Formula; Theory; Hf-N distance in the transition state (breaking bond) [Å]; Magnitude of the transition state's imaginary frequency (rigid slab) [cm-1]; Net Bader charge on the adsorbate in the transition state [e]; Zero-point correction to the forward barrier [eV]
reaction Hf(CH3O)(MeCp)2(CH3)(NH2)* → Hf(CH3O)(MeCp)2(CH3)* + NH2* on Hf/N-terminated HfN(100); rev-vdW-DF2; 3.34; 65; -0.95; 0.00